Task: estimate the r2SCAN result for rhombohedral Sn4Ni2Pt in #166.
Answer: volume 19.1 Å³ per atom

Q: What does WC give for Heusler GaCu2Sc(110) in #225 (8.6 Å thick film) (remark: doubtful: it includes the strain energy of another functional's geometry)?
A: The surface energy is 1.80 J/m².

Q: What does r2SCAN give for Ag3Al5 in Cm?
A: The theoretical band gap is 0.00 eV.

Q: What does r2SCAN give for rhombohedral Al4Co3(0001) in #166 (19.2 Å thick film)?
A: The surface energy is 1.84 J/m².

Task: estimate the AM05 result for the point defect Ru_Rh in tetragonal PdRh2 in #139 (sublattice concentration 1/18).
Answer: density of states within about 0.4 eV of the Fermi level 1.591 states/eV per atom

Q: What does PBEsol give for the (001) surface of KCl3 in P-1 (22.8 Å film)?
A: The electron affinity is 4.71 eV.

Q: What does HSE06 give for orthorhombic Zn3SSeTe in #44?
A: The theoretical smallest direct gap is 2.045 eV and the hole mass (harmonic mean over directions) is 0.306 m_e.

Task: estimate the TASK result for Ti substituting for In in InS in Pnnm (25% Ti).
Answer: net spin moment of the cell 1 μB and largest spin moment on one atom 0.841 μB

Q: What does r2SCAN+SOC give for tetragonal InScSr(100) in #129 (7.4 Å thick film)?
A: The density of states within about 0.2 eV of the Fermi level is 0.862 states/eV per atom.

Task: estimate the HSE06 result for monoclinic Co2Fe(110) in #12 (10.2 Å thick film).
Answer: theoretical band gap 0.00 eV

Task: estimate the LDA result for the point defect Y_i⁰ in orthorhombic AlY4S3 in #65 (32 atoms per supercell, pure elements as reference) (remark: doubtful: it includes the strain energy of another functional's geometry).
Answer: formation energy 2.77 eV

Task: estimate the MACE-MPA-0 (machine-learned potential) result for tetragonal NiRu4Y5 in #123.
Answer: formation energy -0.32 eV per atom

Q: What does r2SCAN+D3(BJ)-ATM give for tetragonal Ru5TiSi4 in #123?
A: The theoretical band gap is 0.00 eV.

Task: estimate the OFR2 result for Ba substituting for La in MgLaRhGe2 in I-4m2 (1 in 5) (remark: doubtful: it includes the strain energy of another functional's geometry).
Answer: substitution energy 1.51 eV

Task: estimate the HSE06 result for monoclinic InCuMg4(100) in #15 (7.6 Å thick film).
Answer: theoretical band gap 0.00 eV

Task: estimate the MACE-MPA-0 (machine-learned potential) result for hexagonal Al3CuPd2La3 in #189.
Answer: formation energy -0.67 eV per atom